rutile MgF2 (No. 136), tungsten interstitial defect | r²SCAN with HSE06 band edges (remark: a lower state may be missing; an unsure finite-size correction; a charge may not be stable; such peaks were too low in GaN) | emission peak energy for radiative hole capture in charge state +2 2.76 eV